Computed values

formula  space group  case  functional  workfunction [eV]  experimental value
ScNbSi4  Amm2  (010) surface, 5.5 Å film  LDA  4.61  -
W2ZrMoSe8  -  2D slab  PBEsol  5.43  -
PtNi3  -  (111)-cut slab, about 8 Å thick, with Fe for the outermost Pt  PBEsol  4.80  -
C49 TiSi2  Cmcm  (001) surface, 7.2 Å film  LDA  4.62  TiSi2 (Fddd): work function = 3.95 eV